Calculated properties

We ran HSE on interstitial Fe in monoclinic HfO2 [P21/c] (net spin 2 μB at charge 0 and 1 μB at charge -1) (remark: the host also self-traps holes; such energies were too low in their lab check) and found that its vertical PL energy, valence band hole captured by the defect at q = -1 is 4.33 eV.
We ran transition-state theory on ωB97M-V//r2SCAN+rVV10 on the reaction GeH4(g) → GeH3* + H* (dissociative adsorption; GeH3 goes to the Al atom and H to the N atom) at two top atoms that face each other across a trough (bare Al and bare N) on clean (10-10)-oriented AlN surface (A = 1.23 nm² per surface cell) (remark: r2SCAN+rVV10 missed its lab check on barriers) and found that its log10(rate/s⁻¹) per free site from the gas at 1 Torr, 1100 °C is 3.3, its log10(rate/s⁻¹) per free site from the gas at 1 Torr, 1350 °C is 3.4, its log10(rate/s⁻¹) per free site from the gas at 1 Torr, 1600 °C is 3.5, its log10 of the rate constant in s⁻¹ from the adsorbed state at 1100 °C is 10.8, its log10 of the rate constant in s⁻¹ from the adsorbed state at 1350 °C is 11.1 and its log10 of the rate constant in s⁻¹ from the adsorbed state at 1600 °C is 11.3.
When the breaking of the Al-P bond in a cluster model of AlP, Al(OH)2(H2O)-PH2, on reaction with HCl in the aqueous phase (extra explicit H2O: 3, etchant: 1 mol/L, preassociated, pathway: metal binds incoming ligand first) is calculated with B3LYP-D4/C-PCM (remark: this method missed its lab check; the metal has fewer neighbors than in many solids, so may react far more easily than its film; the metal may hold too few waters; ωB97M-V's barriers on metals are below measured ones), the G(top) − G(bottom) at 25 °C for the two points that set the ωB97M-V barrier is 34.5 kJ mol⁻¹.
We ran GGA-PBEsol on the band of the symmetric Si-Cl stretch of Cl bonded to Si (one mode per cell) at the reacting site after the step O-H* + Si(nPr)Cl3 → O-SiCl3* + C3H8 on OH-terminated α-cristobalite SiO2(101) with 4.9 single Si-OH groups per nm² (in-plane cell area of 1.6 nm²) (remark: not checked against measurements; the product may have lower forms; less sure, as it couples to atoms that were held) and found that its out-of-plane IR intensity per cell is 18 km/mol.
When Ga on As's site next to Te on As's site in zinc-blende GaAs [F-43m] (charge 0, spin 1/2, about Cs symmetry, nucleus: Ga with 1 Ga at 2.39 Å, 2 As at 2.44 Å and 1 Te at 2.77 Å, 2.39 Å from the atom with the most spin) is calculated with DD-PBE0 on HSE06 geometries (remark: the isotropic part lacks core polarization), the gallium-69 contact hyperfine constant is 200 MHz and the axial hyperfine coupling constant b of ⁶⁹Ga (with A∥ = a + 2b) is 11.4 MHz.
When vacancy-assisted Mn migration in NbN [P-6m2, #187] (N-site substitutional–vacancy pair, vacancy also on the N site) is calculated with PBEsol on r2SCAN geometries (remark: not checked against measurements), the solute–vacancy binding enthalpy at 0 K (positive when the pair is bound) is 0.66 eV.
We ran rev-vdW-DF2 on interstitial F at the coincidence interface of B20 CoSi(001) with two sheets of graphene (one solute atom per 0.77 nm², matched at 4:15 surface cells, rotated by 15°, graphene strained by 0.8% and -3%) (remark: the same calculation in r2SCAN missed its lab check; an idealized interface, with no sites tried inside the graphene; the interface was relaxed in a higher electronic state) and found that its segregation-induced change in the ideal work of separation per solute atom left on the graphene side (Rice-Wang, negative = embrittling) is 2.22 eV.
We ran HSE06 on r2SCAN geometries on an O atom (bonded to 1 In and 2 Ga; 2.84 Å from the defect) at interstitial H (charge -1; as H on metal; nearest metals Ga at 1.8 Å, In at 1.9 Å, Ga at 3.1 Å, Ga at 3.3 Å and Ga at 3.3 Å) in amorphous In-Ga-Zn oxide (In:Ga:Zn = 1:3:2) (remark: such values missed their lab check; a learned potential made the glass; usually not the lowest form at this charge; includes a lasting rearrangement of the glass) and found that its ¹⁷O C_Q is 4.14 MHz.
We ran LC-ωPBE-D3(BJ)/SMD//B3LYP-D4 on the breaking of the Ti-O bond in a cluster model of TiO2, Ti(OH)F2-OTi(OH)3, on reaction with H3PO4 in the aqueous phase (plus 3 explicit H2O, etchant conc. 1 M, route beginning with attachment of the incoming group to the metal) (remark: this method missed its lab check; includes the metal's uptake of water; the metal may hold too few waters; forms with a further bridge, which can be much lower, were left out) and found that its complexation free energy at 25 °C (reactant complex minus separated reactants) is -22.4 kJ mol⁻¹, its Gibbs free energy of the first transition state (Ti-O bond formation) relative to the separated reactants at 25 °C is -7.2 kJ mol⁻¹, its relative free energy ΔG of IM1 at 25 °C (bond still intact, new ligand other than water at the metal centre, separated reactants taken as zero) is -57.0 kJ mol⁻¹, its Gibbs free energy change ΔG on going from the separated reactants to the second TS (Ti–O bond formation) at 25 °C is -30.1 kJ mol⁻¹, its ΔG of the second intermediate vs. separated reactants (bond intact, new ligand other than H2O on the metal, 25 °C) is -48.9 kJ mol⁻¹ and its relative free energy of TS3 (2 H transfers, 25 °C, isolated reactants = 0) is -7.2 kJ mol⁻¹.
We ran LAK on r2SCAN geometries on an O atom (bonded to 3 Ga; 3.73 Å from the defect) at interstitial H (charge +1; as a hydroxyl; nearest metals Ga at 2.5 Å, Zn at 2.5 Å, Zn at 2.8 Å, Ga at 3.0 Å and Zn at 3.3 Å) in gallium zinc oxide (amorphous, 1 Ga per 2 Zn) (remark: such values missed their lab check; a learned potential made the glass; includes a lasting rearrangement of the glass) and found that its ¹⁷O C_Q is 5.68 MHz.
When the As_Ge-F_O associate in argutite (GeO2) (charge +1, spin 1/2, about Cs symmetry, nucleus: O with 2 Ge at 1.88 to 1.89 Å and 1 As at 1.93 Å, 1.93 Å from the atom with the most spin, mean of 2 alike) is calculated with HSE (remark: this charge is never the stable one), the p-projected spin magnetization within the atom's PAW sphere is 0.076 electrons.
When an O atom (bonded to 1 In and 2 Ga at 1.84 to 2.14 Å) in amorphous multicomponent oxide with In, Ga and Zn cations in a mole ratio of 1:4:1 (quenched structure 8, no defects) is calculated with LAK on r2SCAN geometries (remark: such values missed their lab check; a learned potential made the glass), the ¹⁷O C_Q is 4.88 MHz.
When an O vacancy with added 2 H near the interface of Al-doped HfO2/SiO2 on Si(001) (0.5 Å into the amorphous SiO2 from interface 2, the first interface of SiO2 with HfO2) is calculated with HSE (remark: one site in one model; includes a wider rearrangement of the stack; not checked against measurements), the binding energy (positive if bound) relative to 2 separate atoms of interstitial H 2.4 Å into the amorphous SiO2 (Fermi level at mid-gap of Si) is -0.64 eV and the binding energy (positive if bound) relative to 2 separate atoms of interstitial H 2.4 Å into the amorphous SiO2 (Fermi level at the CBM of Si) is -1.77 eV.
When Si(CH3)4 + GeH4 → SiH(CH3)3 + GeH3CH3 (gas-phase ligand exchange) is calculated with ωB97X-D3(BJ), the entropy of reaction at 298 K and 1 bar is 28.3 J/(mol K) and the change in zero-point energy on reaction is 3.6 kJ mol⁻¹.
When the Al_Hf-C_O associate in HfZrO4 [Pc, #7] (polar orthorhombic phase, Hf and Zr in alternate (001) planes, charge 0, spin 1/2, on the O site with 2 Hf and 1 Zr at a mean 2.11 Å, about C1 symmetry, nucleus: Hf with 7 O at 2.09 to 2.28 Å, 3.11 Å from the atom with the most spin) is calculated with r2SCAN on HSE06 geometries (remark: the isotropic part lacks core polarization), the A_iso(¹⁷⁷Hf) is 23.6 MHz and the dipolar ¹⁷⁷Hf hyperfine coupling constant T (A∥ = a_iso + 2T) is 1.03 MHz.
When gaseous InCl(NH3) (name: amminechloroindium) is calculated with G0W0@ωB97X-D3(BJ)//ωB97X-D3(BJ), the negative of the energy of occupied level 1 relative to vacuum, counted from the highest, degenerate levels grouped is 8.7 eV.
When the reactant complex of the gas-phase ligand exchange BHBr2 + BH3 → BH2Br + BH2Br (singlet spin state) is calculated with ωB97X-D3(BJ), the d(B–Br) for the bond formed by the reaction is 3.20 Å and the Mayer bond order of the B–Br bond formed in the reaction is 0.03.
We ran HSE06 ΔSCF on r2SCAN geometries on the metal atom (of those within 4 Å) whose 1s level changes most at interstitial H (charge +1) in low-density amorphous InGaZnO4 (5.53 g/cm³) (remark: not checked against measurements; a learned potential made the glass; without the cell's charged background, about 0.2 eV higher per unit of positive charge; some sites include a lasting rearrangement of the glass) and found that its Ga 2p XPS binding-energy shift from the element's average in the defect-free film (mean over 12 Ga-occupied sites) is 0.25 eV, its minimum Ga 2p core-level shift (CLS) across 12 Ga sites, referenced to the mean Ga binding energy in the defect-free film is -0.11 eV, its Ga 2p core-level shift (CLS) from the mean Ga 2p BE of the defect-free film, maximum across the 12 sites that are Ga is 0.75 eV, its average Ga 2p chemical shift for gallium bonded to 4 O (9 sites, relative to the mean gallium binding energy in the defect-free film) is 0.31 eV, its average Ga 2p chemical shift for gallium bonded to 5 O (3 sites, relative to the mean gallium binding energy in the defect-free film) is 0.09 eV and its In 3d XPS binding-energy shift from the element's average in the defect-free film (mean over 12 In-occupied sites) is 0.27 eV.
When thermal ALD of HfSi on Si-terminated HfSi(210) (axes b < c < a) from Hf(CH3O)(MeCp)2(CH3), then SiH3N(CH3)2 (doses: 10 Pa for 2 s then 100 Pa for 10 s, with 5 s purges) is calculated with a mean-field microkinetic model on RPBE//rev-vdW-DF2 (worse than guessing on published processes) (remark: this model missed its lab check; the model has no sink for the precursor's carbon, so any that stays limits growth; no growth of HfSi; that may be false, as this functional puts deposition too far uphill), the net Hf deposition per ALD cycle at 100 °C is 0.00 atoms/nm², the net Si deposition per ALD cycle at 100 °C is 0.00 atoms/nm², the net Hf deposition per ALD cycle at 200 °C is 0.00 atoms/nm², the net Si deposition per ALD cycle at 200 °C is 0.00 atoms/nm², the net Hf deposition per ALD cycle at 300 °C is 0.00 atoms/nm² and the net Si deposition per ALD cycle at 300 °C is 0.00 atoms/nm².
When polar orthorhombic (Pca21) HfO2 with Y on 6.25% of the cation sites and Nb on 6.25% of the cation sites ((001) film at 0% biaxial strain, one quasi-random Hf28Y2Nb2O64 cell, uniform polarization reversal with the polar and spacer layers swapping roles) is calculated with r2SCAN+rVV10 (remark: not checked against measurements), the energy barrier for polarization reversal is 66.1 meV per formula unit, the end-point energy difference of the switching path (final minus initial) at fixed dopant arrangement is -1.5 meV per formula unit and the ½ΔP on switching, c-axis component is 53.7 μC cm⁻².
When the etch step (*C)SiF3 + HF(g) + H2O(g) → *CH + H2O(g) + SiF4(g) (HF breaking the last Si-C back bond, with H2O as the proton's relay; once the site has reacted with 2 HF) on 4H-SiC(0001) with a single hydrogen atom chemisorbed on each first-layer Si atom (simulation cell of 0.98 nm²) is calculated with r2SCAN+rVV10 (remark: on the hexagonally stacked one of this polytype's two terraces), the ΔZPE for co-adsorption of both molecules prior to reaction is 0.15 eV.
When the point defect Al_As in zincblende AlAs [F-43m, #216] (overall spin moment 0 μB when the defect charge is +4, 1 μB when it is +3) is calculated with DD-r2SCAN (remark: one charge is never the lowest (negative U)), the ΔQ (+4/+3) is 3.39 amu^½ Å and the maximum atomic displacement between charge states +4 and +3 is 0.44 Å.
When a primary S recoil in MoS2 (2H, bonded to 3 Mo, 150 atoms at 0 K, r2SCAN+rVV10 lattice, kick [-1 0.24 0.76 0.03], 38° off bond, 0.9 Å impact parameter with the S atom 3.0 Å ahead, one run after a 18.8 eV kick) is calculated with PBEsol on r2SCAN geometries (remark: not checked against measurements), the excess energy of the relaxed damaged cell over the undamaged cell is 5.56 eV.
When an O atom (neighbours Ga at 1.86 Å (which has 4 O), Zn at 2.00 Å (4 O), Zn at 2.01 Å (2 O), Zn at 2.31 Å (4 O); 2.87 Å from the defect) at an O vacancy with one H 2.3 Å away (charge -1; as H on metal; the missing O was bonded to 1 Ga and 3 Zn; the metals nearest to the vacant site are Zn at 1.3 Å, Ga at 1.5 Å, Zn at 2.0 Å, Zn at 2.4 Å and Zn at 3.5 Å) in gallium zinc oxide (amorphous, 1 Ga per 5 Zn) is calculated with r²SCAN (remark: such values missed their lab check; a learned potential made the glass; metals trap two of the electrons, and in HSE06 such forms are almost never as stable as charge +1), the ¹⁷O C_Q is -3.37 MHz and the quadrupole asymmetry parameter η is 0.83.
We ran binary-encounter-Bethe (BEB) theory on G0W0 levels//ωB97X-D3(BJ) on gaseous GeH(OH) (name: hydrido(hydroxo)germanium) (remark: this method missed its lab check) and found that its σ_max (total electron-impact ionization) is 6.11 Å².
When the loss of one H atom from adsorbed CH3OH to the Ir(111) surface, leaving CH3O* and H*, at a PF3 precoverage of 2.9 per nm² (in-plane cell area 1.03 nm²) is calculated with rev-vdW-DF2, the d(O–H) at the transition state for the bond being cleaved is 1.45 Å, the imaginary frequency of the transition state (magnitude, rigid slab) is 948 cm⁻¹, the net Bader charge of the adsorbate at the transition state is -0.18 e and the ZPE correction to the forward barrier is -0.20 eV.
When lithium in place of an niobium atom in amorphous Ni60Nb40 (mean of the per-site values) is calculated with RPBE on r2SCAN geometries (remark: the same calculation in r2SCAN missed its lab check; a learned potential made the glass; only 2 sites gave a value; sites were chosen for an easy hop of the host's atom), the activation energy offset from niobium self-diffusion by vacancy hopping (migration energy difference minus vacancy binding energy) is -0.51 eV.
When interstitial Au in MgZn7Se8 [F-43m] (an ordered alloy, with the pure elements as reservoirs) is calculated with rev-vdW-DF2 with HSE06 band edges (remark: a lower state may be missing; not checked against measurements), the formation energy with the Fermi level at midgap is 2.06 eV and the q minimizing the formation energy E_f(q) at EF = Eg/2 above the VBM is 1 e.
We ran LAK on r2SCAN geometries on an O atom (bonded to 3 In and 1 Ga; 3.35 Å from the defect) at interstitial H (charge -1; as a hydroxyl; nearest metals In at 2.1 Å, In at 2.4 Å, In at 2.4 Å, In at 2.7 Å and In at 2.8 Å) in indium gallium oxide (amorphous, 2 In per 1 Ga) (remark: such values missed their lab check; a learned potential made the glass; the structure isn't a minimum in HSE06; it may ionize in a larger cell; metals trap two of the electrons, and in HSE06 such forms are almost never as stable as charge +1) and found that its ¹⁷O C_Q is -1.81 MHz.
We ran HSE on V_Ge near the pseudomorphic Ge/Si(001) interface (3.6 Å into the Ge from interface 1, at a site bonded to 4 Ge) (remark: one site in one model; this method missed its lab check) and found that its thermodynamic charge-state transition energy (0/-1) from the top of the germanium valence band is 0.07 eV, its depth of the (0/-1) transition level below the Ge conduction band edge is 0.38 eV, its thermodynamic charge-state transition energy (0/-1) from the top of the silicon valence band is 1.03 eV, its depth of the (0/-1) transition level below the Si conduction band edge is 0.10 eV, its thermodynamic charge-state transition energy (-1/-2) from the top of the germanium valence band is 0.27 eV and its depth of the (-1/-2) transition level below the Ge conduction band edge is 0.17 eV.
We ran RPBE//r2SCAN+rVV10 on the reaction Mn(HCOO)2* → Mn vacancy + Mn(HCOO)2(g) at a top Mn atom (originally bonded to 5 Cl) on (10-14) MnCl2 (surface area of 1.58 nm² per cell) (remark: not checked against measurements) and found that its energy required for desorption of the etch product is 0.79 eV.
We ran HSE06 on r2SCAN geometries on an O atom (bonded to 1 In and 2 Ga; 3.32 Å from the defect) at an O vacancy (charge +2; the missing O was bonded to 3 Ga; nearest metals Ga at 2.1 Å, Ga at 2.4 Å, Ga at 2.5 Å, In at 3.2 Å and Ga at 3.3 Å) in indium gallium oxide (amorphous, 1 In per 2 Ga) (remark: such values missed their lab check; a learned potential made the glass) and found that its ¹⁷O C_Q is 4.45 MHz.